First-principles data

Formula & Case & Method & Remark & Result \\
\hline
a-SiO2 (4.1 OH nm⁻²) bearing O-Ru(cymene)(chd·H)* from O-H* + Ru(cymene)(chd) → O-Ru(cymene)(chd·H)* & reaction Ru(cymene)(chd·H)* + H2 → RuH(cymene)* + chd·H2, 1.45 nm² cell & optB88-vdW//r2SCAN+rVV10 & not checked against measurements; a structure isn't fully relaxed; one patch of a glass that a learned potential made; the precursor's own reaction is doubtful; the slab has a lower form & reaction energy from the separated reactants to the adsorbed products 0.92 eV; reaction energy including product desorption, relative to the separated reactants 1.12 eV; energy of desorption of the volatile product 0.20 eV \\
clean TiN (100) facet & reaction Si2Cl6 → SiCl3* + SiCl3*, 1.16 nm² cell, gas at 10 Pa & transition-state theory on rev-vdW-DF2//r2SCAN+rVV10 & this method missed its lab check on sticking probabilities; the adsorbed molecule has a nearly broken bond; the product can fall back, so it assumes a further step that takes 1 s & log₁₀ of the net reaction rate per surface site (s⁻¹) at 450 °C, side reactions ignored 0.2 \\